DFT results

With r²SCAN+rVV10 with HSE06 band edges, we obtain for a film of cubic BaMoO₃(100) on cubic GaSb(100) (remark: this method failed a lab check: a barrier's change between two metals on one substrate) an n-type Schottky barrier of 0.608 eV and a p-type Schottky barrier of 0.00655 eV.